Calculated properties

Crystal & System & Theory & Remark & Alloy formation energy referenced to the corresponding HfZrO$_{4}$ and SnZrO$_{4}$ sheets [meV per atom] \\
\hline
HfSnZr2O8 & sheet & r2SCAN & doubtful: it includes the strain energy of another functional's geometry & 14.09 \\